First-principles data

Task: estimate the HSE06 on r²SCAN geometries result for Sb-substituted In₂O₃ (Ia-3, 3.12% of In atoms replaced, dopant density 9.5×10²⁰ cm⁻³) (periodic array of neutral dopants, site beside 6 O, at the undoped r2SCAN lattice, site symmetry -3, no spin-orbit coupling) (remark: this method missed its lab check; another form is close in energy, and other methods may prefer it; the Fermi level is uncertain).
Answer: Fermi level above the valence band edge 4.018 eV and rise of the absorption edge 1.458 eV

Task: estimate the r2SCAN meta-GGA result for α-Ga2O3 (R-3c) with Zr on 3.12% of the Ga sites (1.3×10²¹ cm⁻³) (periodic array of neutral dopants, at the undoped r2SCAN lattice, no spin-orbit coupling) (remark: the same calculation in HSE06 missed its lab check).
Answer: Fermi level above the valence band edge 4.870 eV, optical effective mass of the electrons 0.459 m_e and unscreened plasma energy 1.97 eV

Q: What does LAK on r²SCAN geometries give for InGaZnO4 (R3m) with Nb on 6.25% of the In sites (7.7×10²⁰ cm⁻³) (crystal with Ga and Zn in separate layers, periodic array of neutral dopants, at the undoped r2SCAN lattice, site symmetry 3m, no spin-orbit coupling) (remark: the same calculation in HSE06 missed its lab check; another form is close in energy, and other methods may prefer it)?
A: The Fermi level above the valence band edge is 2.963 eV, the rise of the absorption edge is 0.993 eV, the optical effective mass of the electrons is 0.407 m_e and the unscreened plasma energy is 1.61 eV.